Relaxed structures from a DFT study of the reaction O-H* + SiMe2Cl2 → O-SiMe2Cl* + HCl (first ligand exchange) on α-cristobalite SiO2(101) with 4.9 single silanols per nm²

They can include metastable forms, forms that only their symmetry keeps from distorting, and reference structures, such as a clean host or a free molecule. Many lattices were held, and may come from another functional. Learned potentials proposed many of the starting structures, and made any amorphous part.

A slab (2 C, 2 Cl, 22 H, 64 O and 33 Si atoms), relaxed in r2SCAN+rVV10 with the first 40 atoms held:
123
Lattice="12.8567 0 0 -2.0524 12.6918 0 0 0 27.5" pbc="T T F"
H 7.08 2.814 6
H 3.353 5.987 6
H -0.375 9.16 6
H 8.755 12.333 6
H 1.73 0.184 6.474
H 10.859 3.357 6.474
H 7.132 6.53 6.474
H 3.405 9.703 6.474
O 5.86 1.102 7.332
O 2.133 4.275 7.332
O 11.262 7.448 7.332
O 7.535 10.621 7.332
Si 6.589 2.542 7.355
Si 2.862 5.715 7.355
Si -0.866 8.888 7.355
Si 8.264 12.061 7.355
Si 2.254 0.295 7.843
O 9.267 0.518 7.773
Si 11.383 3.467 7.843
O 5.539 3.691 7.773
Si 7.656 6.64 7.843
O 1.812 6.864 7.773
Si 3.929 9.813 7.843
O 10.941 10.037 7.773
O 0 2.816 7.898
O 9.129 5.989 7.898
O 5.402 9.162 7.898
O 1.675 12.335 7.898
Si 5.232 0.017 8.345
O 2.383 1.84 8.29
Si 1.505 3.19 8.345
O 11.512 5.013 8.29
Si 10.634 6.363 8.345
O 7.785 8.186 8.29
Si 6.907 9.536 8.345
O 4.058 11.358 8.29
O 7.806 2.577 8.414
O 4.078 5.75 8.414
O 0.351 8.923 8.414
O 9.481 12.096 8.414
Si 9.105 1.72 8.854
O 10.408 2.675 8.864
Si 5.378 4.89 8.852
O 6.679 5.848 8.865
Si 1.651 8.065 8.854
O 2.954 9.02 8.867
Si 10.781 11.238 8.855
O -0.773 12.195 8.865
O 5.252 0.669 9.817
O 1.528 3.836 9.822
O 10.655 7.008 9.822
O 6.905 10.175 9.829
O 5.184 4.29 10.34
O 8.918 1.149 10.355
O 1.451 7.493 10.352
O 10.597 10.668 10.357
Si 4.568 0.423 11.25
O 0.059 2.181 11.233
O 9.171 5.365 11.232
O 1.742 11.69 11.223
Si 0.847 3.597 11.259
Si 9.971 6.774 11.26
O 5.455 8.537 11.278
Si 6.245 9.951 11.284
O 3.538 1.624 11.576
O -0.168 4.809 11.585
O 8.965 7.993 11.589
O 5.241 11.169 11.631
Si 9.389 1.38 11.889
Si 5.653 4.514 11.875
Si 1.924 7.702 11.889
Si 11.061 10.887 11.896
O 7.126 3.911 12.137
O 3.391 7.082 12.131
O 10.856 0.764 12.151
O 5.771 6.085 12.216
O -0.322 10.284 12.158
O 9.515 2.949 12.25
O 2.046 9.27 12.263
O -1.679 12.455 12.266
O 5.723 0.458 12.379
Si 12.404 1.145 12.379
O 2.004 3.617 12.393
Si 8.667 4.318 12.371
O 11.129 6.785 12.392
Si 4.94 7.458 12.383
O 7.418 9.975 12.399
Si 1.228 10.658 12.372
Si 3.322 2.741 12.734
Si -0.404 5.922 12.741
O 8.33 0.61 12.842
O 4.597 3.733 12.825
O 0.863 6.925 12.837
Si 8.736 9.104 12.75
O 10.008 10.102 12.841
Si 5.002 12.312 12.759
O -0.217 1.842 13.835
O 8.891 5.008 13.832
O 1.482 11.36 13.826
O 5.13 8.068 13.87
O 2.975 2.003 14.145
H 2.405 11.358 14.125
H 0.691 1.799 14.172
H 9.793 4.96 14.179
O -0.749 5.188 14.154
H 6.026 8.159 14.22
O 8.397 8.373 14.163
O 4.602 11.666 14.196
H 3.326 1.113 14.275
H -0.392 4.303 14.295
H 8.735 7.481 14.304
H 5.207 11.103 14.699
H 2.912 9.113 14.846
C 2.73 8.721 15.849
H 3.088 7.689 15.868
H 1.652 8.725 16.041
H 3.222 12.05 16.37
Cl 5.629 9.821 16.659
Si 3.596 9.741 17.115
C 2.998 11.481 17.276
H 1.918 11.493 17.444
H 3.485 11.978 18.118
Cl 3.453 8.817 18.943

A slab (2 C, 2 Cl, 22 H, 64 O and 33 Si atoms), relaxed in r2SCAN+rVV10 with the first 40 atoms held:
123
Lattice="12.8567 0 0 -2.0524 12.6918 0 0 0 27.5" pbc="T T F"
H 7.08 2.814 6
H 3.353 5.987 6
H -0.375 9.16 6
H 8.755 12.333 6
H 1.73 0.184 6.474
H 10.859 3.357 6.474
H 7.132 6.53 6.474
H 3.405 9.703 6.474
O 5.86 1.102 7.332
O 2.133 4.275 7.332
O 11.262 7.448 7.332
O 7.535 10.621 7.332
Si 6.589 2.542 7.355
Si 2.862 5.715 7.355
Si -0.866 8.888 7.355
Si 8.264 12.061 7.355
Si 2.254 0.294 7.843
O 9.266 0.518 7.774
Si 11.383 3.467 7.843
O 5.539 3.691 7.774
Si 7.656 6.64 7.843
O 1.812 6.864 7.774
Si 3.929 9.813 7.843
O 10.942 10.037 7.774
O 0 2.816 7.898
O 9.129 5.989 7.898
O 5.402 9.162 7.898
O 1.675 12.335 7.898
Si 5.232 0.017 8.345
O 2.383 1.84 8.29
Si 1.505 3.19 8.345
O 11.512 5.013 8.29
Si 10.634 6.363 8.345
O 7.785 8.186 8.29
Si 6.907 9.536 8.345
O 4.058 11.358 8.29
O 7.806 2.577 8.414
O 4.078 5.75 8.414
O 0.351 8.923 8.414
O 9.48 12.096 8.414
Si 5.38 4.893 8.85
Si 9.107 1.72 8.851
O 10.408 2.677 8.866
O 6.68 5.85 8.866
Si 1.65 8.064 8.853
O 2.954 9.019 8.868
Si 10.781 11.238 8.854
O -0.773 12.194 8.867
O 5.237 0.653 9.831
O 1.532 3.845 9.817
O 10.657 7.015 9.82
O 6.91 10.168 9.83
O 5.204 4.296 10.342
O 1.44 7.474 10.342
O 8.931 1.144 10.351
O 10.586 10.666 10.352
O 0.077 2.18 11.228
O 9.164 5.393 11.24
Si 4.586 0.422 11.288
Si 0.852 3.602 11.253
Si 9.975 6.796 11.26
O 5.446 8.564 11.312
Si 6.25 9.967 11.288
O 1.752 11.697 11.288
O 3.575 1.637 11.634
O -0.175 4.805 11.579
O 8.977 8.017 11.594
O 5.257 11.205 11.6
Si 9.419 1.395 11.875
Si 5.673 4.546 11.871
Si 1.93 7.68 11.873
Si 11.075 10.882 11.883
O 10.88 0.772 12.149
O 3.394 7.044 12.092
O -0.318 10.252 12.116
O 9.543 2.968 12.213
O 7.139 3.928 12.161
O 5.797 6.115 12.205
O 2.061 9.246 12.235
O -1.65 12.452 12.244
O 5.759 0.456 12.404
Si 12.433 1.138 12.372
O 2.01 3.631 12.382
Si 8.687 4.328 12.369
O 11.133 6.791 12.392
Si 4.923 7.465 12.391
O 7.427 9.997 12.398
Si 1.228 10.621 12.391
Si -0.403 5.921 12.734
O 8.354 0.656 12.845
Si 3.337 2.786 12.754
O 4.611 3.783 12.826
O 0.873 6.909 12.832
Si 8.744 9.13 12.753
O 10.017 10.125 12.844
Si 5.055 12.317 12.758
O -0.18 1.823 13.833
O 8.938 4.975 13.848
O 5.047 8.035 13.9
O 1.414 11.24 13.881
H 9.865 4.979 14.133
O -0.767 5.184 14.144
H 0.728 1.775 14.167
O 2.975 2.148 14.205
H 5.922 8.3 14.209
O 8.41 8.409 14.172
O 4.817 11.573 14.176
H -0.374 4.317 14.304
H 8.763 7.525 14.321
H 2.3 11.207 14.263
H 6.633 2.192 14.384
H 3.541 1.472 14.599
H 5.293 11.872 14.961
H 5.672 3.4 15.239
C 6.545 2.746 15.322
H 7.436 3.373 15.426
Cl 4.7 0.417 16.477
Si 6.358 1.629 16.767
Cl 7.995 0.358 16.869
C 6.186 2.463 18.401
H 5.303 3.107 18.404
H 7.065 3.081 18.601
H 6.085 1.734 19.207

A slab (2 C, 2 Cl, 22 H, 64 O and 33 Si atoms), relaxed in r2SCAN+rVV10 with the first 40 atoms held:
123
Lattice="12.8567 0 0 -2.0524 12.6918 0 0 0 27.5" pbc="T T F"
H 7.08 2.814 6
H 3.353 5.987 6
H -0.375 9.16 6
H 8.755 12.333 6
H 1.73 0.184 6.474
H 10.859 3.357 6.474
H 7.132 6.53 6.474
H 3.405 9.703 6.474
O 5.86 1.102 7.332
O 2.133 4.275 7.332
O 11.262 7.448 7.332
O 7.535 10.621 7.332
Si 6.589 2.542 7.355
Si 2.862 5.715 7.355
Si -0.866 8.888 7.355
Si 8.264 12.061 7.355
Si 2.254 0.295 7.843
O 9.267 0.518 7.773
Si 11.383 3.467 7.843
O 5.539 3.691 7.773
Si 7.656 6.64 7.843
O 1.812 6.864 7.773
Si 3.929 9.813 7.843
O 10.941 10.037 7.773
O 0 2.816 7.898
O 9.129 5.989 7.898
O 5.402 9.162 7.898
O 1.675 12.335 7.898
Si 5.232 0.017 8.345
O 2.383 1.84 8.29
Si 1.505 3.19 8.345
O 11.512 5.013 8.29
Si 10.634 6.363 8.345
O 7.785 8.186 8.29
Si 6.907 9.536 8.345
O 4.058 11.358 8.29
O 7.806 2.577 8.414
O 4.078 5.75 8.414
O 0.351 8.923 8.414
O 9.481 12.096 8.414
Si 9.105 1.722 8.847
Si 5.376 4.893 8.849
Si 1.654 8.067 8.849
O 10.41 2.674 8.867
O 6.683 5.845 8.866
O 2.955 9.024 8.865
Si 10.778 11.236 8.853
O -0.775 12.191 8.867
O 5.246 0.648 9.833
O 1.516 3.8 9.84
O 10.673 6.98 9.837
O 6.954 10.189 9.817
O 8.895 1.159 10.346
O 5.152 4.326 10.343
O 1.484 7.484 10.345
O 10.565 10.643 10.34
O 5.547 8.465 11.193
Si 4.594 0.408 11.29
O 0.076 2.168 11.327
Si 0.887 3.572 11.307
O 9.249 5.295 11.261
Si 10.032 6.714 11.291
Si 6.297 9.899 11.254
O 1.735 11.697 11.265
O -0.112 4.796 11.645
O 9.004 7.914 11.631
O 5.243 11.071 11.601
O 3.603 1.627 11.652
Si 9.395 1.319 11.873
Si 5.692 4.509 11.857
Si 1.996 7.716 11.864
Si 11.075 10.829 11.867
O 7.157 3.848 11.997
O 10.863 0.684 12.072
O 3.466 7.093 12.101
O -0.314 10.189 12.053
O 2.109 9.283 12.227
O -1.652 12.395 12.242
O 9.512 2.866 12.344
O 5.848 6.068 12.259
Si 5.016 7.449 12.347
O 5.771 0.376 12.403
Si 12.405 1.062 12.392
O 2.066 3.592 12.412
Si 8.675 4.254 12.364
O 11.187 6.729 12.423
O 7.455 9.926 12.382
Si 1.209 10.621 12.364
Si 5.035 12.196 12.747
O 8.357 0.509 12.815
Si 3.401 2.757 12.804
Si -0.307 5.936 12.783
O 0.954 6.948 12.831
Si 8.767 9.055 12.757
O 10.038 10.052 12.84
O 4.672 3.754 12.851
O 8.794 4.981 13.814
O 5.235 8.169 13.798
O -0.202 1.572 13.912
O 1.293 11.243 13.858
H 6.141 8.135 14.141
O -0.517 5.268 14.249
O 8.399 8.351 14.181
H 4.935 10.528 14.226
H 2.159 11.487 14.203
O 4.783 11.482 14.188
O 3.26 2.12 14.283
H 12.062 2.225 14.306
H 8.788 7.484 14.352
H 2.459 1.616 14.462
H 9.26 4.499 14.513
H 7.498 2.157 14.562
H 7.985 12.643 14.654
H 0.263 5.178 14.802
C 7.441 1.971 15.637
C 7.813 12.618 15.732
H 6.714 1.171 15.803
Cl 10.415 3.055 15.895
H 7.154 11.774 15.951
H 7.075 2.876 16.129
H 8.768 12.458 16.238
Si 9.081 1.484 16.325
Cl 8.944 1.42 18.371

A slab (2 C, 1 Cl, 21 H, 64 O and 33 Si atoms), relaxed in r2SCAN+rVV10 with the first 40 atoms held:
121
Lattice="12.8567 0 0 -2.0524 12.6918 0 0 0 27.5" pbc="T T F"
H 7.08 2.814 6
H 3.353 5.987 6
H -0.375 9.16 6
H 8.755 12.333 6
H 1.73 0.184 6.474
H 10.859 3.357 6.474
H 7.132 6.53 6.474
H 3.405 9.703 6.474
O 5.86 1.102 7.332
O 2.133 4.275 7.332
O 11.262 7.448 7.332
O 7.535 10.621 7.332
Si 6.589 2.542 7.355
Si 2.862 5.715 7.355
Si -0.866 8.888 7.355
Si 8.264 12.061 7.355
Si 2.254 0.295 7.843
O 9.267 0.518 7.773
Si 11.383 3.467 7.843
O 5.539 3.691 7.773
Si 7.656 6.64 7.843
O 1.812 6.864 7.773
Si 3.929 9.813 7.843
O 10.941 10.037 7.773
O 0 2.816 7.898
O 9.129 5.989 7.898
O 5.402 9.162 7.898
O 1.675 12.335 7.898
Si 5.232 0.017 8.345
O 2.383 1.84 8.29
Si 1.505 3.19 8.345
O 11.512 5.013 8.29
Si 10.634 6.363 8.345
O 7.785 8.186 8.29
Si 6.907 9.536 8.345
O 4.058 11.358 8.29
O 7.806 2.577 8.414
O 4.078 5.75 8.414
O 0.351 8.923 8.414
O 9.481 12.096 8.414
Si 10.775 11.238 8.848
Si 9.108 1.72 8.853
O 10.409 2.677 8.864
Si 5.379 4.893 8.855
O 6.681 5.848 8.865
Si 1.65 8.065 8.852
O 2.953 9.02 8.868
O -0.772 12.186 8.868
O 5.238 0.624 9.846
O 1.531 3.838 9.818
O 10.677 7.012 9.819
O 6.936 10.173 9.824
O 1.449 7.483 10.348
O 10.523 10.665 10.336
O 8.936 1.152 10.355
O 5.191 4.33 10.36
O 0.156 2.114 11.24
O 9.228 5.321 11.2
O 5.47 8.51 11.229
Si 4.622 0.393 11.321
Si 0.886 3.561 11.264
Si 10.003 6.742 11.252
Si 6.27 9.922 11.267
O 1.759 11.679 11.326
O -0.171 4.735 11.608
O 8.971 7.934 11.59
O 5.263 11.134 11.607
O 3.616 1.607 11.68
Si 9.43 1.363 11.886
Si 5.683 4.54 11.892
Si 1.927 7.668 11.884
Si 11.045 10.828 11.857
O -0.344 10.169 11.984
O 10.907 0.755 12.118
O 7.159 3.931 12.119
O 3.407 7.07 12.108
O 9.543 2.929 12.271
O 5.797 6.107 12.279
O 2.027 9.226 12.301
O -1.653 12.379 12.283
O 5.798 0.398 12.429
Si 12.46 1.091 12.381
O 2.061 3.631 12.368
Si 8.706 4.304 12.358
O 11.159 6.753 12.385
Si 4.944 7.474 12.366
O 7.43 9.916 12.393
Si 1.167 10.593 12.366
Si -0.39 5.869 12.745
Si 8.744 9.045 12.75
O 8.383 0.586 12.833
Si 3.367 2.77 12.782
O 0.889 6.859 12.832
O 10.019 10.042 12.834
Si 5.087 12.246 12.781
O 4.648 3.756 12.856
O -0.168 1.784 13.838
O 8.927 5.03 13.805
O 5.114 8.185 13.827
O 1.267 11.216 13.853
H 0.732 1.734 14.195
O 2.947 2.154 14.224
H 9.825 4.969 14.163
O -0.746 5.166 14.171
H 8.7 7.385 14.249
H 6.011 8.184 14.192
O 8.42 8.306 14.163
H 4.844 10.568 14.226
O 4.949 11.527 14.224
H -0.383 4.286 14.334
H 3.427 1.425 14.631
H -0.106 8.58 14.846
H -1.305 9.877 14.981
C -0.389 9.472 15.418
Si 0.996 10.692 15.389
H 2.938 9.215 15.562
C 2.559 10.067 16.138
H 3.326 10.845 16.146
H -0.61 9.157 16.441
Cl 0.421 12.401 16.412
H 2.392 9.734 17.165
